Compound	Space group	System	Method	Remark	Result
rhombohedral LaLuAl2O6	R32	[0001] axis strained by +2%, remaining dimensions unchanged	DFT (PBEsol)	-	average nearest-neighbour interatomic distance 1.986 Å; minimum first-shell distance around Lu 2.223 Å; maximum first-shell Lu–neighbour separation r_max 2.223 Å
orthorhombic Ga3PAs2	Imm2	+1.12% shear, axes [010] and [100]	DFT (PBEsol)	-	average nearest-neighbour interatomic distance 2.388 Å; minimum first-shell distance around As 2.439 Å; maximum first-shell As–neighbour separation r_max 2.450 Å
trigonal GaInAsBi	P3m1	in the unit cell of GaInAsSb	DFT-LDA	-	average nearest-neighbour interatomic distance 2.516 Å; ⟨d⟩ from the Bi site to its 4 NNs 2.686 Å
rhombohedral Al2NAs	R3m	in the unit cell of Al2NP	DFT (PBE)	-	average nearest-neighbour interatomic distance 2.027 Å; ⟨d⟩ from the As site to its 4 NNs 2.329 Å
tetragonal RuCu2Co2	I4/mmm	in the unit cell of RuRh2Co2	DFT (PBEsol)	-	average nearest-neighbour interatomic distance 2.516 Å; ⟨d⟩ from the Cu site to its 12 NNs 2.628 Å
hexagonal NbFe6Ge6	P6/mmm	+1.5% shear, axes [1-100] and [0001]	DFT (PBE)	-	average nearest-neighbour interatomic distance 2.510 Å; minimum first-shell distance around Nb 2.729 Å; maximum first-shell Nb–neighbour separation r_max 3.247 Å
cubic InAs	F-43m	under biaxial strain of -3% in the (001) plane, other dimensions fixed	DFT (PBEsol)	-	average nearest-neighbour interatomic distance 2.584 Å; minimum first-shell distance around In 2.584 Å; maximum first-shell In–neighbour separation r_max 2.584 Å
GaAlAsSb	P3m1	+3.6% uniaxial strain along [1-100], other dimensions held	DFT (PBE)	-	average nearest-neighbour interatomic distance 2.569 Å; minimum first-shell distance around As 2.510 Å; maximum first-shell As–neighbour separation r_max 2.636 Å
MoFeCuMg	P4mm	on the lattice of MoFeCuIn	DFT (PBEsol)	-	average nearest-neighbour interatomic distance 2.517 Å; ⟨d⟩ from the Mg site to its 14 NNs 2.951 Å
orthorhombic BaCu2SnSe4	Ama2	under biaxial strain of -3% in the (001) plane, other dimensions fixed	DFT (PBE)	-	average nearest-neighbour interatomic distance 2.562 Å; minimum first-shell distance around Sn 2.572 Å; maximum first-shell Sn–neighbour separation r_max 2.591 Å
tetragonal Pb2FeNbO6	P4/mmm	[001] axis strained by +2%, remaining dimensions unchanged	DFT (PBE)	not the ground state	average nearest-neighbour interatomic distance 2.139 Å; minimum first-shell distance around Fe 1.994 Å; maximum first-shell Fe–neighbour separation r_max 2.175 Å
Ni2AsBi	P-6m2	+1.5% biaxial strain in the (0001) plane, other dimensions held	DFT (PBEsol)	-	average nearest-neighbour interatomic distance 2.485 Å; minimum first-shell distance around As 2.532 Å; maximum first-shell As–neighbour separation r_max 2.532 Å
TiSTe	-	sheet, on the lattice of HfSTe	DFT (PBEsol)	-	average nearest-neighbour interatomic distance 2.561 Å; distance between the outermost atomic planes 3.562 Å; average distance from the Ti site to its first coordination shell 2.460 Å
W2In2PC	Amm2	on the lattice of W2In2BC	DFT (PBEsol)	-	average nearest-neighbour interatomic distance 2.346 Å; ⟨d⟩ from the P site to its 2 NNs 2.335 Å
LuF3	Pm-3m	on the lattice of ScF3	DFT (PBE)	-	average nearest-neighbour interatomic distance 2.035 Å; ⟨d⟩ from the Lu site to its 6 NNs 2.035 Å
tetragonal GdSeS	P4/nmm	+2.25% shear, axes [100] and [001]	DFT (PBE)	-	average nearest-neighbour interatomic distance 2.827 Å; minimum first-shell distance around S 2.826 Å; maximum first-shell S–neighbour separation r_max 2.913 Å